Formula, Symmetry, Functional, Theoretical band gap [eV]
EuI2·2H2O, C2/c, HSE06, 3.54
Li2TlPuO6, R3, HSE06, 2.20
MnIF2, C2/m, HSE06, 0.00
V3PtBe8, P3m1, r²SCAN, 0.00
NaRuF5, C2/c, r²SCAN, 0.92
Cs2ReI4Br2, C2/m, HSE06, 2.23
CsAg2NbBr8, P-1, HSE06, 0.77
CdZr2TeO8, Cmmm, r²SCAN, 2.79